Calculated properties

| compound | space group | functional | remark | top optical phonon [cm-1] |
|---|---|---|---|---|
| Hf2MnV3 | R-3m | PET-OMat-S (machine-learned potential) | without LO-TO splitting | 314 |